Crystal	Symmetry	Method	Remark	net magnetic moment μ [μ_B/atom]
MgFe3Ge2O8	R-3m	r2SCAN+U	-	0.0
OsCo$_{2}$Ge$_{4}$Te$_{2}$	Pbca	DFT-r2SCAN	-	0.0
KAg	Fm-3m	r2SCAN+rVV10	-	0.0
HgZn6O7	P63	r2SCAN+rVV10	-	0.0
tricopper arsenide (Cu$_{3}$As)	P6$_{3}$/mmc	r2SCAN+rVV10	-	0.0
Cd$_{8}$Ag$_{15}$Ge$_{8}$BSe$_{32}$	P1	HSEsol	-	0.0
Ti$_{5}$Gd$_{7}$O$_{20}$	Pm	DFT-r2SCAN	the magnetic order is undecided	0.2
Ti$_{5}$O	C2/c	DFT-r2SCAN	-	0.0
BaCHF2	P-1	r2SCAN+rVV10	-	0.0
ZnLi$_{4}$N$_{2}$	R$\bar{3}$m	DFT-r2SCAN	-	0.0
NiLu	Pnma	DFT-r2SCAN	-	0.0
PdNiV	Pmmn	DFT-r2SCAN	-	0.0
Pd$_{12}$W	Im$\bar{3}$	DFT-r2SCAN	-	0.0
Al$_{2}$Ru$_{2}$Mg	I4/mmm	DFT-PBEsol	-	0.0
Ga$_{2}$CuRh	P2$_{1}$	r2SCAN+rVV10	-	0.0
In$_{8}$Mg	I4/mmm	DFT (LDA)	-	0.0